Simulation summary

At the mBEEF level, AsOPTi6 in Cm, #8 (remark: doubtful: it includes the strain energy of another functional's geometry) shows a ΔH_mix relative to Ti6As2O (C2/m) and Ti6P2O (C2/m) of 1.212 meV/atom.